half-Heusler MgCuBi, r2SCAN structure | r²SCAN + Boltzmann transport with a constant mean free path (remark: this method missed its lab check; the bands' parts of the mean Hall coefficient nearly cancel, so unequal scattering could change even its sign) | apparent carrier density 1/(e·abs(⟨RH⟩)) at 295 K 4.09 ×10²² cm⁻³ | Hall mobility at 295 K divided by the mean free path in nm 0.432 cm² V⁻¹ s⁻¹